Computed values

Crystal; System; Method; Remark; Calculated mean energy of the second-lowest majority-spin impurity band in the gap (above the valence band edge) [eV]; Calculated bottom of the second-lowest majority-spin impurity band in the gap (above the valence band edge) [eV]; Calculated top of the second-lowest majority-spin impurity band in the gap (above the valence band edge) [eV]; Filling of the second-lowest majority-spin impurity band in the gap [%]; Share on V of the second-lowest majority-spin impurity band in the gap [%]; Share on V's neighbors of the second-lowest majority-spin impurity band in the gap [%]
V-doped 4H-SiC (P6₃mc, 1.3×10²¹ cm⁻³, 2.78% of C sites substituted); neutral dopants in a periodic supercell, hexagonal site with 4 Si neighbours, lattice fixed at the undoped host's r2SCAN values, site symmetry m, without spin-orbit coupling; TASK on r²SCAN geometries; "not checked against measurements; another form is close in energy, and other methods may prefer it"; 0.70; 0.51; 0.95; 100; 51; 18